We ran r2SCAN on polar orthorhombic (Pca21) HfO2 with Y on 6.25% of the cation sites and compensating vacancies on 1.56% of the O sites ((111) film at +2% biaxial strain, one quasi-random Hf30Y2O63 cell, uniform polarization reversal with oxygen crossing the cation planes, through Pbcm) (remark: the same calculation in r2SCAN+rVV10 missed its lab check; real films switch at far lower fields) and found that its theoretical intrinsic coercivity from the steepest slope of the polarization-reversal path, forward is 20.3 MV/cm and its intrinsic coercive field from max. dE/dP along the path, backward switching is 19.4 MV/cm.
We ran r2SCAN+rVV10 on Pca2₁ Hf0.5Zr0.5O2 with 3.12% Ba on cation sites, compensated by vacancies on 1.56% of O sites ((111) film at +1% biaxial strain, one quasi-random Zr16Hf15BaO63 cell, uniform polarization reversal with the polar and spacer layers swapping roles) (remark: this method missed its lab check; another path to the same state is lower; real films switch at far lower fields) and found that its theoretical intrinsic coercivity from the steepest slope of the polarization-reversal path, forward is 13.2 MV/cm and its intrinsic coercive field from max. dE/dP along the path, backward switching is 10.7 MV/cm.
We ran r2SCAN+rVV10 on Pca2₁ Hf0.5Zr0.5O2 with 12.5% Sc on cation sites, compensated by vacancies on 3.12% of O sites ((111) film at +2% biaxial strain, one quasi-random Hf14Zr14Sc4O62 cell, uniform polarization reversal with the polar and spacer layers swapping roles) (remark: this method missed its lab check; the polar phase is strongly distorted; real films switch at far lower fields) and found that its theoretical intrinsic coercivity from the steepest slope of the polarization-reversal path, forward is 4.4 MV/cm and its intrinsic coercive field from max. dE/dP along the path, backward switching is 3.8 MV/cm.
We ran LDA on polar orthorhombic (Pca21) ZrO2 with Sr on 6.25% of the cation sites and Nb on 12.5% of the cation sites (stress-free, one quasi-random Zr26Nb4Sr2O64 cell, uniform polarization reversal with the polar and spacer layers swapping roles) (remark: the same calculation in r2SCAN+rVV10 missed its lab check; real films switch at far lower fields) and found that its theoretical intrinsic coercivity from the steepest slope of the polarization-reversal path, forward is 5.8 MV/cm and its intrinsic coercive field from max. dE/dP along the path, backward switching is 7.6 MV/cm.
When Pca2₁ Hf0.25Zr0.75O2 with 6.25% Ca on cation sites, compensated by vacancies on 3.12% of O sites (stress-free, one quasi-random Zr23Hf7Ca2O62 cell, uniform polarization reversal with the polar and spacer layers swapping roles) is calculated with LDA (remark: the same calculation in r2SCAN+rVV10 missed its lab check; real films switch at far lower fields), the theoretical intrinsic coercivity from the steepest slope of the polarization-reversal path, forward is 10.8 MV/cm and the intrinsic coercive field from max. dE/dP along the path, backward switching is 4.8 MV/cm.
When Pca2₁ ZrO2 with 6.25% Eu on cation sites, compensated by vacancies on 1.56% of O sites (stress-free, one quasi-random Zr30Eu2O63 cell, uniform polarization reversal with the polar and spacer layers swapping roles) is calculated with LDA (remark: the same calculation in r2SCAN+rVV10 missed its lab check; real films switch at far lower fields), the theoretical intrinsic coercivity from the steepest slope of the polarization-reversal path, forward is 7.8 MV/cm and the intrinsic coercive field from max. dE/dP along the path, backward switching is 6.4 MV/cm.
We ran r2SCAN on wurtzite-type AlN with lithium substituted on 2.08% and titanium on 4.17% of the cation sites (stress-free, one quasi-random Al45Ti2LiN48 cell, uniform polarization reversal through the layered hexagonal structure) (remark: the same calculation in r2SCAN+rVV10 missed its lab check; real films switch at far lower fields) and found that its theoretical intrinsic coercivity from the steepest slope of the polarization-reversal path, forward is 26.5 MV/cm and its intrinsic coercive field from max. dE/dP along the path, backward switching is 26.8 MV/cm.
When polar orthorhombic (Pca21) Hf0.5Zr0.5O2 with Ca on 6.25% of the cation sites and Ta on 12.5% of the cation sites (stress-free, one quasi-random Hf13Zr13Ta4Ca2O64 cell, uniform polarization reversal with oxygen crossing the cation planes, through Pbcm) is calculated with LDA (remark: the same calculation in r2SCAN+rVV10 missed its lab check; real films switch at far lower fields), the theoretical intrinsic coercivity from the steepest slope of the polarization-reversal path, forward is 18.3 MV/cm and the intrinsic coercive field from max. dE/dP along the path, backward switching is 20.7 MV/cm.